[ωB97M-V/SMD//B3LYP-D4] the first intermediate in the aqueous cleavage of the Si-P bond of SiH2(OH)-PH2 (a cluster model of phosphorus-doped silicon) by HF with H3O⁺, 3 further explicit waters, etchant at 1 mol/L, its parts already together, associative path; at this point: adduct: Si–P(leaving group) Wiberg bond index = 0.94, IAO partial charge of the central Si = 1.06 e, IAO atomic charge on the departing P atom = -0.16 e, Si-F Wiberg bond order (new bond) = 0.51